| compound | space group | case | theory | remark | result |
|---|---|---|---|---|---|
| reaction Ti(N(CH3)2)4* → Ti(N(CH3)2)3* + N(CH3)2* on Si-terminated C54-TiSi2(111) precovered with 17.6 Ti per nm² | - | lateral cell area: 1.82 nm² | optB88-vdW//rev-vdW-DF2 | the same calculation in rev-vdW-DF2 missed its lab check on clean surfaces' barriers; the program warned about an electronic state; the barrier may be too high, as the path starts above the reactants' lowest state | forward barrier Ea,fwd, referenced to the adsorbed reactant 0.38 eV |
| amorphous Si3N4 with surface densities of 4.3 NH2 and 4.3 NH per nm² | - | reaction Ru(dmbd)(CO)3 → Ru(dmbd)(CO)2* + CO (Ru(dmbd)(CO)3 = tricarbonyl(2,3-dimethylbutadiene)ruthenium) at a full inhibitor layer of acetic acid (bound by AcOH + NH2* → C2H3O2* + NH3; 4.3 per nm²), less one molecule per cell,, slab cell with a surface area of 1.16 nm² | r²SCAN+rVV10 | not checked against measurements; an unconfirmed saddle; its edge-sharing tetrahedra may be unusually reactive; one patch of a glass that a learned potential made; the slab has a lower form | transition-state level, with the zero of energy at the separated reactants 1.19 eV; activation energy Ea referenced to the adsorbed state 1.96 eV; ETS(inhibited) − ETS(uninhibited), each at its best site 0.19 eV |
| amorphous SiO2 with 4.1 OH/nm² | - | reaction O-H* + Mo(NMe2)4 → O-Mo(NMe2)3* + HNMe2 (Mo(NMe2)4 = tetrakis(dimethylamido)molybdenum) at a full inhibitor layer of (dimethylamino)trimethylsilane (bound by SiMe3(NMe2) + H* → SiC3H9* + C2H7N; 2.8 per nm²), less one molecule per cell,, supercell area 1.45 nm², p_gas = 10 Pa | transition-state theory on r²SCAN+rVV10 | not checked against measurements; from a constrained structure, not a true saddle; its electronic state is in doubt; one patch of a glass that a learned potential made; the slab has a lower form; with estimated vibrations | Arrhenius activation energy at 250 °C, relative to the adsorbed state 0.95 eV; log10(A / s⁻¹) for the reaction from the adsorbed state at 250 °C 9.9; base-10 logarithm of the unimolecular rate constant from the adsorbed state in s⁻¹ at 250 °C 0.8; log10(k_−1/s⁻¹) for the reverse step at 250 °C 1.6; base-10 logarithm of the reactive sticking coefficient, 250 °C -12.2 |
| B-Ta2O5 | - | Cu-on-Ta substitution (Cu_Ta) | r²SCAN with HSE06 band edges | a further charge may be stable; this method missed its lab check | q_min (lowest stable charge state) -4 e |
| bare non-crystalline InGaZnO4 | - | C atom (bonded to O and W, and to O of the surface) of intact adsorbed W(CO)6, surface coverage 0.86 nm⁻² | r²SCAN ΔSCF on r²SCAN+rVV10 geometries | its lab check passed, but had no case like this; one small patch, and a learned potential made the glass; a bond of the surface opens; less sure, as electrons probably drifted into a level that the hole pulls down | C 1s BE (vs. E_vac of the adsorbate-free surface, one-point calibration to experiment) 293.66 eV |
| Re substituting for Mo at the Σ9 (114)[1-10] symmetric tilt grain boundary in bcc Mo | - | one Re atom per 0.21 nm² of GB area, tension normal to the GB at 0 K, lateral lattice parameters fixed, 36-site bicrystal, minimum width 4.5 Å, GB spacing 14 Å, strain relative to the length of the clean bicrystal | r²SCAN | - | distance between the Mo-Mo neighbours that the load stretches most (at 0% strain) 3.11 Å; largest void radius at 0% strain (measured to the nearest nucleus) 2.1 angstrom |
| substrate-free HfO2 film 8 cation layers thick, cut parallel to the (110) plane of the monoclinic P21/c crystal | - | 3 HF(ads) per side per cell, cell area 38 Å² | PBEsol on r²SCAN+rVV10 geometries | not checked against measurements | surface energy (mean of both faces, relative to the crystal and free HF at 0 K) -0.90 J/m2; relative energy ΔE taking the bulk m-phase (P21/c) and isolated HF at 0 K as zero -266.1 meV per cation; energy of adsorption on the initially bare film, per HF (negative when energetically favoured) -1.915 eV |
| an adatom of Se on free-standing monolayer GeSe (puckered) | - | - | dielectric-dependent range-separated hybrid r²SCAN | a charge is only barely stable | charge state with the lowest formation energy at midgap EF 0.00 e; upper limit of the stable charge-state range 1 e; q_min (stable charge states) -2 e |
| Ge–H bond oxidation in GeH2(GeH3)-H (germanium cluster model) by aqueous H2O2 | - | microsolvated by 3 additional waters, 1 mol/L etchant, concerted oxidation | ωB97M-V/SMD//B3LYP-D4 | this method missed its lab check | free energy of the pre-reaction complex with respect to the isolated reactants at 25 °C 28.0 kJ mol⁻¹; ΔG(separated reactants → product complex) at 25 °C -335.4 kJ mol⁻¹ |
| intermediate in the aqueous oxidation of the Si-C bond of Si(OSiH3)3-CH3 (a cluster model of a low-k organosilicate) by H2SO5 | - | 3 further explicit waters, etchant at 1 mol/L, its parts already together, multistep oxidation; at this point: adduct | B3LYP-D4/C-PCM | - | distance between the central Si and the leaving C 1.862 angstrom |
| MoF6 adsorption on TiN(111) carrying a complete O overlayer in the positions of the next N plane | - | adsorbed as the whole molecule, 1.08 per square nanometre | vdW-DF2 | an idealized termination; a bond of the surface opens | min. d(Mo–Ti), adsorbate Mo to surface Ti 2.59 angstrom |
| pristine Ru(0001) | - | bis(ethylcyclopentadienyl)ruthenium adsorbed on a full inhibitor layer of acetylacetone (enol) (bound by Hacac → C5H7O2* + ½ H2; 2.5 per nm²), less one molecule per cell,, slab cell with a surface area of 1.57 nm² | r²SCAN+rVV10 | not checked against measurements | adsorption energy for molecular (undissociated) adsorption, negative if favourable -1.12 eV |
| gaseous Ni(CO)(PH3) | - | name: carbonyl(phosphine)nickel | ωB97M-V without VV10//ωB97X-D3(BJ) | not checked against measurements | mean electronic polarisability at zero frequency 11.8 Å^3 |
| pair of neutral Sn and La atoms in vacuum | - | sign convention: + for a positive La end, state: lowest found | scalar-relativistic r²SCAN | - | dipole moment μ at an interatomic distance of 0.35 Å 1.83 D; dipole moment μ at an interatomic distance of 0.4 Å 1.36 D; dipole moment μ at an interatomic distance of 0.45 Å 1.10 D; dipole moment μ at an interatomic distance of 0.5 Å -0.13 D; dipole moment μ at an interatomic distance of 0.6 Å 2.03 D; dipole moment μ at an interatomic distance of 0.7 Å 0.32 D |
| amorphous In-Ga oxide (In:Ga = 1:1) | - | O atom (bonded to 1 In and 2 Ga; to 3 Ga without the defect; 3.95 Å from the defect) at interstitial H (charge -1; as H on metal; nearest metals Ga at 1.8 Å, In at 2.0 Å, In at 2.7 Å, In at 3.1 Å and In at 3.4 Å) | r²SCAN | such values missed their lab check; a learned potential made the glass; usually not the lowest form at this charge; includes a lasting rearrangement of the glass; the sign means little, as η is near 1 | ¹⁷O quadrupolar coupling constant C_Q 4.59 MHz; EFG asymmetry parameter η 0.96 |
| gas-phase reaction SnCl4(NMe3) → SnCl4 + NMe3 | - | - | PBE0-D3(BJ) | not checked against measurements | enthalpy of bond dissociation at 298 K 74.1 kJ mol⁻¹; reaction entropy at a temperature of 298 K and a pressure of 1 bar 172 J/(mol K) |
| clean (10-10) facet of GaN | - | etch step (*N)2(*NH)GaCl → the surface without it + GaCl(g) (GaCl leaving; once the site has reacted with 1 HCl), 0.99 nm² slab model | r²SCAN+rVV10 | it's only for a move to another site; the saddle covers only part of the step; the saddle may be that of another motion | change in the slab's outward dipole per simulation cell on going from the unreacted surface to the saddle point 0.30 e Å |
| CpH adsorbed on Si-terminated PtSi(011) (axes b < a < c) | - | - | detailed balance with unit sticking on rev-vdW-DF2 | this method missed its lab check on binding energies | log10 k_des (s⁻¹) at 200 °C -4.1; log10 k_des (s⁻¹) at 300 °C -0.2; log10 k_des (s⁻¹) at 400 °C 2.5 |
| diamond cubic Si | Fd-3m | Co on Si's site, charge -1 | r²SCAN | rough, as its electronic state depends on the k-points; its structure depends on the supercell's size | off-centre shift of cobalt relative to the lattice site 0.26 angstrom |
| ZnO | - | migration of the Ag interstitial, path: the lowest for long-range travel within one plane, charge +1 | HSE | a rival form or path lies close; not checked against measurements | migration volume ΔVm = ∂Em/∂P 2.9 Å^3; rate of change of the diffusion barrier with equibiaxial tensile strain in the (001) plane -40 meV/%; dE_m/dε (uniaxial stress ∥ [100], tensile ε > 0) -11 meV/% |
| bare Cu(100) | - | O atom (bonded to 4 Cu of the surface) of reacted O3 (split into O (on Cu) and O2 (on Cu)), coverage 0.99 per nm² | PBEsol ΔSCF on r²SCAN+rVV10 geometries | other products may be lower | O 1s core-level binding energy (CLBE, Fermi-level reference, aligned to one measured peak) 529.35 eV |
| gas-phase ion-pair formation e⁻ + nPrOH → nPr⁺ (rearranged) + OH⁻ + e⁻ | - | parent molecule: 1-propanol | PBE0-D3(BJ)//ωB97X-D3(BJ) | not checked against measurements | minimum energy thermochemically required for the reaction at 0 K 9.47 eV |
| solid Al(C13H35N3Si3)Cl (C13H35N3Si3 has SMILES C[Si](C)(C)[N-]CCN(CC[N-][Si](C)(C)C)[Si](C)(C)C) | - | P21/c molecular crystal with 4 formula units in the primitive unit cell | rev-vdW-DF2 | this method missed its lab check on differences between like compounds; this functional's sublimation energies depend on the pseudopotentials | static-lattice sublimation energy 134.8 kJ mol⁻¹; sublimation enthalpy at 298 K from the static energy with a −2RT correction 129.9 kJ mol⁻¹; ΔE (crystal → unrelaxed gas-phase molecules) 143.2 kJ mol⁻¹; monomer relaxation energy E(optimized) − E(crystal geometry) -8.3 kJ mol⁻¹ |
| alpha-Al2O3 | R-3c | F on O's site next to Ga on Al's site, charge +1, atom: Ga with 5 O at 1.84 to 2.05 Å and 1 F at 2.27 Å, part of the defect | r²SCAN | - | ground-state partial charge on gallium from Bader analysis 1.97 e |
| reaction Ga(GeH3)Cl2(g) → GaCl2(g) + GeH3(g) | - | - | r²SCAN-D4//ωB97X-D3(BJ) | not checked against measurements | BDE(0 K) 2.71 eV |
| planar-constrained hexagonal h-Ga0.75Sc0.25N with 25% of the cations replaced by Al | - | fully relaxed, single Ga24Sc12Al12N48 SQS | r²SCAN+rVV10 | - | a-axis length 3.409 angstrom; unit-cell edge c 4.453 angstrom |
| single silicon atom adsorbed on the calcium-terminated (010) face of CaSi in the CrB structure | - | bulk-truncated surface, most stable termination | RPBE + transition-state theory with r²SCAN vibrations | the same calculation in r2SCAN missed its lab check on pure metals' adatoms | log10 of the defect diffusion coefficient along [001] in cm²/s at 300 °C -12.2; lg(δD) for surface mass transport parallel to [001], δD in cm³/s, T = 100 °C, stoichiometric crystal -30.0; lg(δD) for surface mass transport parallel to [001], δD in cm³/s, T = 300 °C, stoichiometric crystal -22.5; lg(δD) for surface mass transport parallel to [001], δD in cm³/s, T = 400 °C, stoichiometric crystal -20.4 |
| B3 AlP | - | F-on-P substitution (F_P), off-centre F configuration, q = +2, n_def = 1 × 10^20 cm^-3, phonon–electron scattering omitted | r²SCAN + T-matrix and Boltzmann transport | this method missed its lab check on dopants that give free carriers; the defect's scattering is probably a little low | mean phonon scattering rate at 1 THz due solely to defect-induced IFC changes 0.41 ns⁻¹; mean phonon scattering rate at 1.5 THz due solely to defect-induced IFC changes 2.5 ns⁻¹; mean phonon scattering rate at 2 THz due solely to defect-induced IFC changes 11 ns⁻¹; mean phonon scattering rate at 3 THz due solely to defect-induced IFC changes 140 ns⁻¹; mean phonon scattering rate at 4 THz due solely to defect-induced IFC changes 140 ns⁻¹; mean phonon scattering rate at 6 THz due solely to defect-induced IFC changes 120 ns⁻¹ |
| pair of neutral K and Ir atoms in vacuum | - | lowest-lying state found, measured from the free-atom dissociation limit | scalar-relativistic MP2 | not checked against measurements | potential energy of interaction with the atoms 0.9 Å apart 225.0 eV |
| gas-phase ion-pair formation e⁻ + BCl3(py) → BCl3⁻ + pyridine⁺ + e⁻ | - | py: pyridine | PBE0-D3(BJ)//ωB97X-D3(BJ) | not checked against measurements | minimum energy thermochemically required for the reaction at 0 K 9.52 eV |
| adsorbed (CH3)3CN layer on N-terminated ε-phase TaN(10-11) | - | lateral cell area: 1.12 nm² | rev-vdW-DF2 | - | Φ(θ = 3.6 nm⁻²) 3.35 eV; adsorbate Bader charge, averaged over the adlayer, at 3.6 adsorbates/nm² -0.97 e |
| Si-terminated HfSi(210) (lattice parameters b < c < a) covered with atomic nitrogen | - | lateral cell area: 1.07 nm² | RPBE//rev-vdW-DF2 | not checked against measurements; the surface itself rearranges; lies above a mixture of thinner and denser layers in rev-vdW-DF2; may be far too high, as forms that rebuild the surface were set aside | average formation energy per adsorbed species at 15.0 per square nanometre, relative to N2 in the gas phase -0.60 eV |